Calculated properties

Formula, Space group, Method, Calculated least direct gap [eV], experiment
caesium antimony bromide, P3̄m1, hybrid DFT (HSE06), 2.38, band gap = 2.36 eV (trigonal)
bismuth orthoborate, Cc, hybrid DFT (HSE06), 4.88, -
TlGaO₂, R32, hybrid DFT (HSE06), 3.36, -
Ba₃WN₄, Pbca, hybrid DFT (HSE06), 2.92, -